Calculated properties

At the r²SCAN-D4//ωB97X-D3(BJ) level, gaseous CoCp(PMe3)⁺ (quartet, cation of: (cyclopentadienyl)(trimethylphosphine)cobalt) (remark: the doublet is spin-contaminated, so the true gap may differ much) shows an E_elec(S = 1/2) − E_elec(S = 3/2) of 0.22 eV.